Computed values

1. CaIr2O6 [P-31m]: DFT-HSE06 frequency of the highest optical mode at Γ calculated with the HSE06 hybrid functional, neglecting LO–TO splitting 702 cm-1, HSE06 integrated intensity of the strongest infrared band 4942 km/mol per formula unit, ΣI_IR/V (all modes, HSE06) 63.03 km/mol per Å³, fraction of the total IR intensity in the strongest line (HSE06) 67 %, HSE06 frequency of the most intense IR mode 548 cm-1